Formula  Symmetry  Case  Method  Remark  Result
MnFe2CoNi2 intermetallic  P4mm  -  DFT (PBEsol)  -  near-Fermi-level density of states (DOS, window half-width ≈ 0.2 eV) 0.970 states/eV per atom; spin polarisation near the Fermi level 9.78 %; Hill-averaged shear modulus G_H 125.3 GPa; modulus of elasticity (Hill average) 318.6 GPa; elastic modulus C11 451.6 GPa; elastic modulus C12 52.31 GPa
BaAg2Al intermetallic  P6_3/mmc  (10-10) surface plane, 11.9 Å thick  r²SCAN+SOC  -  near-Fermi-level density of states (DOS, window half-width ≈ 0.2 eV) 0.615 states/eV per atom
hafnium zirconium carbide (Hf4ZrC5)  I4/mmm  (110) surface plane, 4.6 Å thick  DFT (PBEsol)  -  near-Fermi-level density of states (DOS, window half-width ≈ 0.2 eV) 0.149 states/eV per atom
nickel phosphide (Ni8P)  I4/mmm  -  hybrid DFT (HSE06)  -  near-Fermi-level density of states (DOS, window half-width ≈ 0.2 eV) 0.368 states/eV per atom; spin polarisation near the Fermi level -34.80 %; largest single-site spin moment (m_max) 0.774 μB
LaPdAuAg  R3m  -  DFT (r2SCAN)  -  near-Fermi-level density of states (DOS, window half-width ≈ 0.2 eV) 0.369 states/eV per atom; average Fermi velocity 5.813 10⁵ m/s
RuRhPtAl3 intermetallic  Amm2  (010) surface plane, 8.3 Å thick  r²SCAN+SOC  -  near-Fermi-level density of states (DOS, window half-width ≈ 0.2 eV) 0.387 states/eV per atom
calcium aluminum fluoride (Ca2AlF8)  -  thin (100)-oriented layer, about 13 Å thick, orientation given in the ordered crystal's axes, with strontium in place of the outermost calcium  hybrid DFT (HSE06)  -  near-Fermi-level density of states (DOS, window half-width ≈ 0.2 eV) 0.466 states/eV per atom
Ru3Rh3Co intermetallic  R3m  (11-20) surface plane, 4.0 Å thick  SOGGA  -  near-Fermi-level density of states (DOS, window half-width ≈ 0.2 eV) 1.517 states/eV per atom; spin polarisation near the Fermi level -2.08 %; largest single-site spin moment (m_max) 1.942 μB
BaZn2Bi2 intermetallic  P-3m1  -  r²SCAN+SOC  -  near-Fermi-level density of states (DOS, window half-width ≈ 0.2 eV) 0.079 states/eV per atom
CrB-type YGe  -  (100) surface plane, 10.6 Å thick  DFT (r2SCAN)  -  near-Fermi-level density of states (DOS, window half-width ≈ 0.2 eV) 0.651 states/eV per atom
Zn7Al intermetallic  I4/mmm  (100) surface plane, 9.7 Å thick  r²SCAN+D3(BJ)  -  near-Fermi-level density of states (DOS, window half-width ≈ 0.2 eV) 0.329 states/eV per atom
Sc2PBi  R3m  (11-20) surface plane, 7.4 Å thick  DFT-LDA  -  near-Fermi-level density of states (DOS, window half-width ≈ 0.2 eV) 0.639 states/eV per atom
La4BBrCl4  C2/m  (100) surface plane, 8.6 Å thick  DFT (r2SCAN)  -  near-Fermi-level density of states (DOS, window half-width ≈ 0.2 eV) 0.434 states/eV per atom
Pd7Ni5  -  (100) film, about 11 Å thick, with Au for the outermost Ni  DFT-LDA  -  near-Fermi-level density of states (DOS, window half-width ≈ 0.2 eV) 1.612 states/eV per atom; spin polarisation near the Fermi level -67.52 %; largest single-site spin moment (m_max) 0.822 μB
Ta2Co2Al intermetallic  P4/mbm  -  DFT (r2SCAN)  -  near-Fermi-level density of states (DOS, window half-width ≈ 0.2 eV) 0.574 states/eV per atom
zirconium aluminum silicide (Zr2AlSi2)  C2/c  (010) surface plane, 10.4 Å thick  rMS-RPBEl  -  near-Fermi-level density of states (DOS, window half-width ≈ 0.2 eV) 0.435 states/eV per atom
lanthanum nickel copper silicide (LaNiCuSi2)  -  thin (100)-oriented layer, about 8 Å thick, orientation given in the ordered crystal's axes, with zinc in place of the outermost copper  DFT (PBEsol)  -  near-Fermi-level density of states (DOS, window half-width ≈ 0.2 eV) 0.524 states/eV per atom
Sc4PdZnGa2 intermetallic  R-3m  -  DFT (r2SCAN)  -  near-Fermi-level density of states (DOS, window half-width ≈ 0.2 eV) 0.478 states/eV per atom
La2PtPd2 intermetallic  Immm  (001) surface plane, 12.1 Å thick  r²SCAN+SOC  -  near-Fermi-level density of states (DOS, window half-width ≈ 0.2 eV) 0.669 states/eV per atom
Mg4La2PtPd intermetallic  Amm2  (010) surface plane, 4.3 Å thick  WC  doubtful  near-Fermi-level density of states (DOS, window half-width ≈ 0.2 eV) 0.594 states/eV per atom
MoCoSi  F-43m  -  DFT (PBEsol)  -  near-Fermi-level density of states (DOS, window half-width ≈ 0.2 eV) 1.416 states/eV per atom; average Fermi velocity 1.844 10⁵ m/s; spin polarisation near the Fermi level 29.18 %; Hill-averaged shear modulus G_H 89.81 GPa; modulus of elasticity (Hill average) 237.6 GPa; elastic modulus C11 342.7 GPa
CaRhBi2 intermetallic  P4/nmm  (100) surface plane, 9.0 Å thick  rev-vdW-DF2  -  near-Fermi-level density of states (DOS, window half-width ≈ 0.2 eV) 0.338 states/eV per atom
Nb4Ru5Ir intermetallic  P-1  -  DFT (r2SCAN)  -  near-Fermi-level density of states (DOS, window half-width ≈ 0.2 eV) 0.601 states/eV per atom
TiCo intermetallic  Pnma  (100) surface plane, 10.4 Å thick  r²SCAN+rVV10  -  near-Fermi-level density of states (DOS, window half-width ≈ 0.2 eV) 0.780 states/eV per atom
Au5Zn2 intermetallic  C2/c  (001) surface plane, 7.3 Å thick  DFT (PBEsol)  doubtful  near-Fermi-level density of states (DOS, window half-width ≈ 0.2 eV) 0.297 states/eV per atom
Hf3Ti3Ge2Si  P-62m  -  optB88-vdW  -  near-Fermi-level density of states (DOS, window half-width ≈ 0.2 eV) 0.547 states/eV per atom
NbIr2Cu intermetallic  -  thin (100)-oriented layer, t_film ≈ 8 Å, surface ∥ parent {110}_tet, Ag replacing the outermost Cu  DFT (PBEsol)  -  near-Fermi-level density of states (DOS, window half-width ≈ 0.2 eV) 0.836 states/eV per atom
HfNb2Si2  -  (100) film, about 10 Å thick (on the ordered crystal's own axes)  mBEEF  -  near-Fermi-level density of states (DOS, window half-width ≈ 0.2 eV) 0.706 states/eV per atom
CoGe2  -  (100) film, about 7 Å thick, with Pt for the outermost Co  DFT-LDA  -  near-Fermi-level density of states (DOS, window half-width ≈ 0.2 eV) 0.548 states/eV per atom
BaPdZn2 intermetallic  Cmcm  (001) surface plane, 11.3 Å thick  hybrid DFT (HSE06)  -  near-Fermi-level density of states (DOS, window half-width ≈ 0.2 eV) 0.404 states/eV per atom
Ir (iridium)  -  thin (0001)-oriented layer, about 13 Å thick, with palladium in place of the outermost iridium  hybrid DFT (HSE06)  -  near-Fermi-level density of states (DOS, window half-width ≈ 0.2 eV) 0.898 states/eV per atom
WPd4  R-3m  -  DFT (PBEsol)  -  near-Fermi-level density of states (DOS, window half-width ≈ 0.2 eV) 1.129 states/eV per atom